Computed values

2-atom Zn cluster on TiN(111) capped by 1 ML O occupying the N sites of the following layer, most favorable stacked or standing-up configuration
functional: r²SCAN+rVV10
remark: an idealized termination
minimum Zn-Zn interatomic distance in the cluster: 2.40 Å
min. distance to a surface oxygen atom: 2.08 Å
net Bader charge of the cluster: 1.03 e
net Hirshfeld spin moment of the cluster: 0.5 μB
energy to detach the cluster from the support with its shape held frozen (positive if bound): 1.32 eV

bare Ag(111), ordered monolayer of the sulfonic acid C6H6O3S (R-SO3H → RSO3* + ½ H2, R = phenyl), 3.47 molecules per nm², 1 per cell
functional: r²SCAN+rVV10 on rev-vdW-DF2 geometries
remark: this kind of calculation missed its lab check; such changes were mostly too negative
change in work function after coating (Δφ): -1.10 eV

cubic Y2O3 [Ia-3], Zn on Y's site, charge -2, spin 1/2, on the Y site with 6 O at a mean 2.28 Å, about C1 symmetry, nucleus: O with 1 Zn at 2.00 Å and 3 Y at 2.24 to 2.29 Å, 2.0 Å from the atom with the most spin
functional: r²SCAN on HSE06 geometries
remark: this charge is never the stable one; in a test radical the isotropic part was over 25% off the all-electron value
isotropic ¹⁷O HFCC: -43.0 MHz
uniaxial hyperfine constant b of the oxygen-17 nucleus (A∥ = a + 2b): -7.17 MHz

hexagonal gallium(III) nitride, complex formed by manganese substituting for gallium and indium substituting for gallium (Mn$_{Ga}$–In$_{Ga}$), charge +2, spin 1, about C1 symmetry, nucleus: In with 4 N at 2.08 to 2.18 Å, part of the defect, 3.25 Å from the atom with the most spin
functional: PBEsol on HSE06 geometries
¹¹⁵In nuclear quadrupole coupling constant: 209 MHz
Voronoi spin population of the atom: 0.011 electrons

the gas-phase protolysis Al(CH3CH(CH3)O)(CH3)(OH) + H2O → Al(CH3CH(CH3)O)(OH)2 + CH4
functional: ωB97M-V//ωB97X-D3(BJ)
ΔH$_{rxn}$ at 298 K: -129.8 kJ mol⁻¹
Gibbs free energy of reaction at 100 °C and 1 bar: -121.5 kJ mol⁻¹
Gibbs free energy of reaction at 200 °C and 1 bar: -119.5 kJ mol⁻¹
Gibbs free energy of reaction at 300 °C and 1 bar: -117.5 kJ mol⁻¹
Gibbs free energy of reaction at 400 °C and 1 bar: -115.4 kJ mol⁻¹

surface reaction SiF$_{4}$(a) → SiF$_{3}$(a) + F(a) on the Si termination of Mo$_{3}$Si(110) in the presence of 14.8 preadsorbed Si atoms per nm², surface cell area 1.35 nm²
functional: RPBE//rev-vdW-DF2
remark: the layer has a lower arrangement that the search missed; the reactant is unbound in this method, so this means little
transition-state energy relative to the adsorbed reactant: 1.45 eV

elementary step SiBr$_{2}$CH$_{3}$* + * → CH$_{3}$* + SiBr$_{2}$* on Si-terminated Mo$_{5}$Si$_{3}$(110)
functional: harmonic transition-state theory on rev-vdW-DF2
remark: this method missed its lab check on barriers
log10 k$_{fwd}$ (s⁻¹) at 200 °C: 0.3
log10 k$_{fwd}$ (s⁻¹) at 300 °C: 2.5
log10 k$_{fwd}$ (s⁻¹) at 400 °C: 4.1
log10 of the reverse reaction rate per site in s⁻¹ at unit coverages and 300 °C: 0.9

cubic gallium aluminum phosphide GaAl$_{3}$P$_{4}$ [P-43m], platinum substituting for gallium (Pt$_{Ga}$), ordered phase of the alloy
functional: DD-RSH-CAM
lowest stable defect charge state: -2 e

amorphous oxide of Ga and Zn in the atomic ratio 5:1, O atom (bonded to 2 Ga and 1 Zn; 2.87 Å from the defect) at interstitial H (charge -1; as H on metal; nearest metals Ga at 1.6 Å, Ga at 2.7 Å, Ga at 3.2 Å, Ga at 3.2 Å and Zn at 3.4 Å)
functional: HSE06 on r²SCAN geometries
remark: such values missed their lab check; a learned potential made the glass; usually not the lowest form at this charge; includes a lasting rearrangement of the glass
NQCC C_Q for ¹⁷O: 5.99 MHz

polar orthorhombic (Pca21) HfO2 with La on 6.25% of the cation sites and Nb on 6.25% of the cation sites, clamped to the polar phase's (001) plane at +2% biaxial strain, in its own lowest orientation, one quasi-random Hf28La2Nb2O64 cell
functional: r²SCAN+rVV10
ECN(O): 3.2
mean interatomic distance from O to its bonded neighbors: 2.135 Å

2H-molybdenum(IV) selenide, gold in an interstitial position (Au$_{i}$)
functional: r²SCAN+rVV10 with HSE06 band edges
remark: a lower state may be missing; a further charge may be stable
maximum stable charge state: 1 e
lowest stable defect charge state: 0.00 e

amorphous In-Ga oxide (In:Ga = 1:5), Ga atom (bonded to 4 O; 3.60 Å from the defect) at an O vacancy holding one H (charge +1; as H on metal; the missing O was bonded to 1 In and 2 Ga; nearest metals Ga at 1.7 Å, In at 2.2 Å, Ga at 2.8 Å, Ga at 3.0 Å and Ga at 3.3 Å)
functional: r2SCAN
remark: such values missed their lab check; a learned potential made the glass; includes a lasting rearrangement of the glass
⁷¹Ga NMR quadrupolar coupling parameter C_Q: -21.9 MHz
quadrupole asymmetry parameter η: 0.81

Hf(NMe2)4 adsorbed on fluorinated rutile SnO2(110), with 4.7 terminal F and 4.7 bridging F per nm², coverage 0.78 per nm², intact
functional: r²SCAN+rVV10
remark: a lower structure may have been missed; at best metastable, as a reacted form is lower in r2SCAN+rVV10
shortest Hf_ads–F_surf bond distance: 2.12 Å
largest Δd(Hf-N) on adsorption: 0.236 Å
largest Δd(C-H) on adsorption: -0.013 Å
largest Δd(C-N) on adsorption: -0.011 Å

germanium grain-boundary diffusion along the CSL Σ5 (210)[001] symmetric tilt boundary in face-centred cubic iridium
functional: r2SCAN
remark: this method missed its lab check
E$_{a}$ along [001], with any defect formation energy included: 2.38 eV
E$_{a}$ along [1-20], with any defect formation energy included: 3.16 eV
activation energy in the easiest direction minus the bulk value: -1.11 eV
Q$_{gb}$,min − Q$_{bulk}$ + E$_{seg}$: -2.36 eV

amorphous oxide of Ga and Zn in the atomic ratio 1:1, Zn atom (bonded to 3 O and 1 H; to 4 O without the defect; 1.73 Å from the defect) at an O vacancy with one H 2.2 Å away (charge -1; as H on metal; the missing O was bonded to 1 Ga and 3 Zn; the metals nearest to the vacant site are Ga at 1.5 Å, Zn at 1.7 Å, Zn at 1.8 Å, Zn at 2.0 Å and Ga at 3.3 Å)
functional: HSE06 on r²SCAN geometries
remark: such values missed their lab check; a learned potential made the glass; metals trap two of the electrons
nuclear quadrupole coupling constant C_Q of ⁶⁷Zn: -11.6 MHz

3C-SiC (space group F-43m) doped with 3.0×10²¹ cm⁻³ Mg occupying 6.25% of the Si sites, periodic dopants in the neutral charge state, lattice vectors of the r2SCAN-relaxed undoped host, spin-orbit effects omitted
functional: HSE06 on r²SCAN geometries
remark: not checked against measurements; unreliable, as the coarse k-mesh may polarize the carriers falsely; its carriers are neither clearly free nor bound
net magnetic moment per dopant: 2 μB
Mg magnetic moment: 0.06 μB
magnetic moment on the atoms neighboring Mg: 0.76 μB

OH-terminated α-cristobalite SiO$_{2}$(101) with 4.9 single Si-OH groups per nm², band of the antisymmetric Si-O stretch of O bonded to two Si (one mode per cell) at the reacting site after the step O-SiMe3* + SiH2(NEt2)2 → O-SiH2(NEt2)* + SiMe3(NEt2) (earlier: SiMe3(NMe2) binds at O-H and loses NMe2 as HNMe2), cell area 1.6 nm²
functional: r²SCAN+rVV10
remark: not checked against measurements; the product may have lower forms
IR band intensity per simulation cell (electric field along the surface normal): 300 km/mol

Sn-substituted InAlP$_{2}$ (P-4m2, 6.25% of Al atoms replaced, dopant density 6.8×10²⁰ cm⁻³), ordered alloy, periodically repeated neutral dopants, lattice constants fixed at the undoped r2SCAN values, no SOC
functional: TASK on r²SCAN geometries
remark: not checked against measurements
net magnetic moment per dopant: 1 μB
Sn magnetic moment: 0.17 μB
magnetic moment on the atoms neighboring Sn: 0.36 μB

cubic hafnium monocarbide (HfC) [Fm-3m], vacancy-mediated migration of cadmium, Hf-substitutional, in a pair with V_Hf, rich limits at Δμ$_{i}$ = 0 or zero vacancy formation energy, whichever is reached first, without other compounds
functional: PBEsol on r²SCAN geometries
remark: the same calculation in r2SCAN missed its lab check; a lower resting form isn't counted; a lower path may be missing; diffusion in real samples may be far faster
Q with thermal equilibrium vacancies (Hf-rich limit): 9.66 eV
Q with thermal equilibrium vacancies (C-rich limit): 8.44 eV

hexagonal vanadium disilicide (VSi$_{2}$) [P6$_{2}$22], phosphorus hopping between interstitial positions, kick-out path with P replacing lattice Si, slowest axis, lying in the (001) plane
functional: RPBE + harmonic transition-state theory on rescaled r²SCAN geometries and vibrations
remark: not checked against measurements; one saddle of the network is mostly a move of host atoms, with an assumed prefactor; a lower path may have been missed; most of the impurity would be trapped at vacancies, so a measured diffusivity would be lower
log10 diffusivity (m²/s, T = 100 °C): -22.8
log10 diffusivity (m²/s, T = 400 °C): -15.4
log10 diffusivity (m²/s, T = 800 °C): -12.0
diffusion E$_{a}$ (local Arrhenius slope, 400 °C): 1.23 eV
log₁₀[D₀/(m² s⁻¹)] at 400 °C: -6.2

ZB gallium(III) arsenide, complex formed by lithium in an interstitial position and a gallium-on-arsenic antisite defect (Li$_{i}$–Ga$_{As}$), charge 0, Cs but nearly C3v symmetry, local vibrational mode: the highest of 4, mainly a stretch of Ga-Li
functional: r2SCAN
remark: a nearby empty level may soften the modes too much
harmonic vibrational wavenumber: 398 cm⁻¹
vibrational wavenumber in the harmonic approximation using a cell with 64 sites and a single k point: 405 cm⁻¹
harmonic wavenumber ν̃ of the ⁶Li-labeled defect (⁶Li replacing ⁷Li): 426 cm⁻¹

molybdenum-doped α-Ga$_{2}$O$_{3}$ (R-3c), 3.12% Ga-site substitution, 1.3×10²¹ cm⁻³, periodic dopants in the neutral charge state, lattice vectors of the r2SCAN-relaxed undoped host, spin-orbit effects omitted
functional: HSE06 on r²SCAN geometries
remark: not checked against measurements
zone-folding-corrected conduction-band group velocity relative to the undoped band's, at the Fermi level that one electron per dopant would give: 0.98
unfolded CB spectral weight at E$_{F}$ assuming 1 e⁻ per dopant: 97 %
contribution of molybdenum orbitals to the conduction band at the hypothetical Fermi surface for one electron per dopant: 0.9 %
fraction of the conduction band on the replaced host atom prior to doping, at the filling level for one electron per dopant: 1.6 %

wurtzite zinc(II) oxide, antimony substituting for zinc (Sb$_{Zn}$), q = +2, S = 1/2, no electron-phonon scattering, orientational average
functional: HSE06 (partly with r²SCAN force constants) + T-matrix and Boltzmann transport
remark: the same calculation in r2SCAN missed its lab check on dopants that give free carriers; the defect's scattering is probably a little low; leaves out scattering by the defect's spin or reorientation
κ$_{ph}$ (T = 300 K, n$_{def}$ = 1 × 10¹⁷ cm⁻³): 53.8 W/(m K)
lattice thermal conductivity at 300 K for a defect concentration of 1 × 10¹⁸ cm⁻³: 51.5 W/(m K)
κ$_{ph}$ (T = 300 K, n$_{def}$ = 1 × 10¹⁹ cm⁻³): 40.9 W/(m K)
lattice heat conductivity for 1 × 10²⁰ defects per cubic centimetre at 300 K: 20.1 W/(m K)
lattice thermal conductivity at 300 K for a defect concentration of 1 × 10²¹ cm⁻³: 5.63 W/(m K)

gas-phase dissociation Ge(hmds)2⁺ → Ge(hmds) + hmds⁺ (rearranged), hmds: bis(trimethylsilyl)amido
functional: ωB97M-V//ωB97X-D3(BJ)
remark: not checked against measurements
0 K dissociation energy: 2.01 eV

wurtzite aluminium nitride [P6$_{3}$mc], complex formed by scandium substituting for aluminum and gallium substituting for aluminum (Sc$_{Al}$–Ga$_{Al}$), charge 0, atom: Ga with 4 N at 1.93 to 1.95 Å, part of the defect
functional: HSE06 ΔSCF on r²SCAN geometries
remark: such values missed their lab check, which had only other elements
Ga 2p BE shift referenced to the gallium-on-aluminum defect with charge 0: 0.00 eV

an extra Co atom in amorphous MgAl2O4, Fermi level at mid-gap
functional: r²SCAN+rVV10 on r²SCAN geometries
remark: not checked against measurements; a learned potential made the glass
energetically favored charge state: 1 e

a single H adatom on Ru(10-10)
functional: transition-state theory on RPBE with PBEsol's prefactor
remark: the same calculation in r2SCAN+rVV10 missed its lab check on barriers; the program warned about an electronic state; the slab's magnetism may be an artefact; only a scale, as the barrier is under 3 kT
hopping rate per path in the easiest direction at 250 °C: 8.3e+11 s⁻¹
hopping rate per path in the easiest direction at 400 °C: 1.6e+12 s⁻¹

C dangling bond (backed by three Si, a C adatom over a second-layer C) with added OH near the interface of SiO2 on the polar faces of 4H-SiC, depth 0.4 Å in a-SiO$_{2}$ from interface 1, on Si-face 4H-SiC (0001)
functional: HSE06
remark: one site in one model; a metastable level; a lower structure may be missing; the defect moves or rebonds away from this site; its depth differs with its charge; this method missed its lab check
+2/+1 CTL referenced to the 4H-SiC VBM: 0.94 eV
+1/0 CTL referenced to the 4H-SiC VBM: 0.63 eV

gas-phase reaction of PtCl₂(CO)₂ with HI giving the oxidative-addition product PtHCl₂I(CO)₂
functional: ωB97X-D3(BJ)
Mayer bond order between the formerly bonded I and H atoms in the product: 0.02

diamond-cubic germanium [Fd-3m], complex formed by a substitutional nitrogen impurity and a substitutional carbon impurity (N$_{Ge}$–C$_{Ge}$), at the measured lattice, charge -2, spin 1/2, about C1 symmetry, nucleus: Ge with 4 Ge at 2.45 to 2.48 Å, 4.32 Å from the atom with the most spin
functional: HSE06
remark: probably depends on the cell's size
Voronoi spin population of the atom: 0.036 electrons
integrated s spin density inside the atomic PAW sphere: 0.003 electrons
integrated p spin density inside the atomic PAW sphere: 0.020 electrons
d-projected spin magnetization within the atom's PAW sphere: 0.001 electrons

orthorhombic hafnium dioxide (HfO$_{2}$) [Pca2$_{1}$], complex formed by yttrium substituting for hafnium and strontium substituting for hafnium (Y$_{Hf}$–Sr$_{Hf}$), energetically preferred configuration in each charge state
functional: HSE06
remark: not checked against measurements
lowest principal value of the defect elastic dipole, q = -1, Fermi energy at the valence-band maximum (expansion positive): 23.1 eV
intermediate principal component of the defect elastic dipole in charge state -1, Fermi energy at the valence-band maximum, positive for a defect that expands the host: 27.9 eV
P$_{max}$(q = -1, E$_{F}$ = E$_{VBM}$), largest eigenvalue of the elastic dipole tensor (positive = expansion): 33.7 eV

(0001)-oriented α-Al$_{2}$O$_{3}$ with a hydroxylated surface (15.3 bridging OH sites/nm²), band of the antisymmetric C-H stretch of CH3 bonded to Si (6 modes per cell) at the reacting site before the step O-SiMe3* + AlMe3 → O-AlMe2* + SiMe4 (earlier: SiMe3(NMe2) binds at O-H and loses NMe2 as HNMe2), cell area 1.4 nm²
functional: rev-vdW-DF2
remark: such values missed their lab check in r2SCAN+rVV10
harmonic vibrational frequency (intensity-weighted average): 2997 cm⁻¹